{"formula": "Hf8C3N3S2", "sg": "P-3m1, #164", "xc": "r2SCAN", "mean Bader basin volume (Hf) [Å³]": 11.8, "mean Bader basin volume (C) [Å³]": 13.8, "mean Bader basin volume (N) [Å³]": 12.4, "mean Bader basin volume (S) [Å³]": 19.9}
{"formula": "Ti2NbMo", "sg": "C2/m, #12", "xc": "r2SCAN", "mean Bader charge (Ti) [e]": 0.66, "mean Bader charge (Nb) [e]": -0.31, "mean Bader charge (Mo) [e]": -1.02}
{"formula": "SbP2O6", "sg": "Cmcm", "xc": "r2SCAN", "interband ε2 (0.5 eV)": 0.01, "interband ε2 (0.75 eV)": 0.01, "interband ε2 (1 eV)": 0.01, "interband ε2 (1.25 eV)": 0.01, "interband ε2 (1.5 eV)": 0.01, "interband ε2 (2 eV)": 0.01}
{"formula": "Sc4C2SbSe", "sg": "P-6m2, #187", "xc": "r2SCAN", "reflectance (450 nm) [%]": 42, "reflectance (550 nm) [%]": 48, "reflectance (633 nm) [%]": 41, "reflectance (650 nm) [%]": 41}
{"formula": "BaRu2Al9", "sg": "P6/mmm", "xc": "r2SCAN", "absorption of a small sphere in water (400 to 700 nm) [μm²/μm³]": 12, "absorption of a small sphere in water (700 to 1350 nm) [μm²/μm³]": 7.5}
{"formula": "MoRhSi", "sg": "Pnma, #62", "xc": "r2SCAN", "net moment [μB/atom]": 0.00}
{"formula": "Sc3Ni4Ga2", "sg": "C2/m, #12", "xc": "r2SCAN", "permittivity at 633 nm (ε1)": 0.12, "permittivity at 633 nm (ε2)": 18}
{"formula": "Ta3SeBr7", "sg": "P3m1", "xc": "r²SCAN+rVV10", "energy of formation [eV/atom]": -1.05}
{"formula": "NaSm(SeO3)(SeO4)", "sg": "P2_1/c, #14", "xc": "r²SCAN shifted to the HSE06 gap", "refractive index at 589 nm (at 29° from a)": 1.76, "refractive index at 589 nm (along b)": 1.83, "refractive index at 589 nm (at 30° from c)": 1.88}
{"formula": "Sr2AuZn4Ge3", "sg": "P-4m2", "xc": "r2SCAN", "colour CIELAB (L*)": 75, "colour CIELAB (a*)": 0.00, "colour CIELAB (b*)": -4, "colour CIELAB (C*)": 4}
{"formula": "YHf2P3", "sg": "Immm", "xc": "r2SCAN", "plasma frequency [eV]": 5.55, "rms Fermi velocity [×10⁵ m/s]": 8.57, "resistivity times mean free path [×10⁻¹⁶ Ω m²]": 14.0, "lowest plasma frequency [eV]": 5.14, "highest plasma frequency [eV]": 5.88, "resistivity times mean free path along best axis [×10⁻¹⁶ Ω m²]": 12.4}
{"formula": "Yb3Pd2Ga9", "sg": "Immm, #71", "xc": "r2SCAN", "permittivity at 633 nm (ε1)": 3.0, "permittivity at 633 nm (ε2)": 30}